Simulation summary

PbGeS2Se2, sheet by DFT-PBEsol -> density of states within about 0.2 eV of the Fermi energy 0.267 states/eV per atom, in-plane ⟨Y_2D⟩ 43.79 N/m
PbSnGe2 (R3m) by DFT-PBE -> density of states within about 0.2 eV of the Fermi energy 0.130 states/eV per atom
rhombohedral HfZrSe4 (hafnium zirconium selenide) (R-3m, no. 166) by DFT-PBE -> density of states within about 0.2 eV of the Fermi energy 0.312 states/eV per atom
tetragonal Cd2LaTaN4 (cadmium lanthanum tantalum nitride) (I-4m2, no. 119) by DFT (LDA) -> density of states within about 0.2 eV of the Fermi energy 0.074 states/eV per atom
rock salt TiC (Fm-3m, no. 225), uniaxial strain ∥ [001]: -2% by DFT-PBE -> density of states within about 0.2 eV of the Fermi energy 0.150 states/eV per atom, total energy per atom referenced to zero strain 6.396 meV atom⁻¹, longitudinal stress in uniaxial tension (+) or compression (−) -10.30 GPa
A15 V3Si (Pm-3n) by PW91 -> density of states within about 0.2 eV of the Fermi energy 1.525 states/eV per atom
PdCoO2 delafossite, under 12 GPa by DFT-PBE -> density of states within about 0.2 eV of the Fermi energy 0.164 states/eV per atom, average Fermi velocity 5.108 10⁵ m/s
purple plague (AuAl2) (Fm-3m), at 8 GPa by DFT (LDA) -> density of states within about 0.2 eV of the Fermi energy 0.293 states/eV per atom, average Fermi velocity 10.94 10⁵ m/s
orthorhombic W2Mo intermetallic (Cmme, no. 67), +3.6% (001) biaxial strain, out-of-plane dimension fixed by DFT-PBEsol -> density of states within about 0.2 eV of the Fermi energy 0.523 states/eV per atom
tetragonal RuNiCu3 intermetallic (I4mm, no. 107) by DFT-PBEsol -> density of states within about 0.2 eV of the Fermi energy 1.000 states/eV per atom
ScAsSe2Te2 (P-6m2) by rev-vdW-DF2 -> density of states within about 0.2 eV of the Fermi energy 0.763 states/eV per atom
HfZrTi2Si4 (Pm) by DFT-r2SCAN -> density of states within about 0.2 eV of the Fermi energy 0.248 states/eV per atom
cubic Au3In intermetallic (Pm-3m, no. 221) by DFT-r2SCAN -> density of states within about 0.2 eV of the Fermi energy 0.291 states/eV per atom
rhombohedral AgNiAsBr (R3m, no. 160) by DFT-PBE -> density of states within about 0.2 eV of the Fermi energy 0.665 states/eV per atom, average Fermi velocity 3.210 10⁵ m/s
tetragonal Sn3STe2 (I4/mmm, no. 139), in the Zn3STe2 lattice by DFT (LDA) -> density of states within about 0.2 eV of the Fermi energy 0.308 states/eV per atom
monoclinic Pt2GeSi (P21/m, no. 11), sheared by +3.38% between the [010] and [001] axes by DFT (LDA) -> density of states within about 0.2 eV of the Fermi energy 0.272 states/eV per atom
cubic MnS (manganese sulfide) (Fm-3m, no. 225) by PBE+D2 (remark: not the ground state) -> density of states within about 0.2 eV of the Fermi energy 0.561 states/eV per atom, average Fermi velocity 5.764 10⁵ m/s, spin polarisation near the Fermi level -14.37 %, maximum local spin moment 3.866 Bohr magnetons; vs experimental value: ordered moment = 5 μB (α, for Mn, 4.2 K)
tetragonal Pb2HfNbO6 (lead hafnium niobium oxide) (I4mm, no. 107), in the Pb2HfTiO6 lattice by DFT-PBE -> density of states within about 0.2 eV of the Fermi energy 0.381 states/eV per atom
rock salt ZrN, ε_biax = +1.5% in the (001) plane by SCAN -> density of states within about 0.2 eV of the Fermi energy 0.327 states/eV per atom, average Fermi velocity 10.25 10⁵ m/s, total energy per atom referenced to zero strain 10.76 meV atom⁻¹, mean biaxial stress (tension positive) 8.753 GPa
cubic TaAg3 intermetallic (Pm-3m, no. 221) by WC -> density of states within about 0.2 eV of the Fermi energy 1.859 states/eV per atom, average Fermi velocity 2.170 10⁵ m/s
WMoN (Imma), +3% shear strain between [100] and [001] by DFT-PBEsol -> density of states within about 0.2 eV of the Fermi energy 0.500 states/eV per atom, total energy per atom referenced to zero strain 4.588 meV atom⁻¹, tangential stress 4.079 GPa
tetragonal RuCuAl4 intermetallic (I422, no. 97), uniaxial strain ∥ [110]: -0.5% by optB88-vdW -> density of states within about 0.2 eV of the Fermi energy 0.517 states/eV per atom, total energy per atom referenced to zero strain 0.272 meV atom⁻¹, longitudinal stress in uniaxial tension (+) or compression (−) -0.754 GPa
tetragonal NbWO5 (niobium tungsten oxide) (I4mm, no. 107) by vdW-DF-cx -> density of states within about 0.2 eV of the Fermi energy 0.269 states/eV per atom
cubic Ag2CoBi intermetallic (Fm-3m, no. 225), in the Ag2CoSn lattice by DFT (LDA) (remark: doubtful) -> density of states within about 0.2 eV of the Fermi energy 0.999 states/eV per atom, average Fermi velocity 2.650 10⁵ m/s, spin polarisation near the Fermi level -49.38 %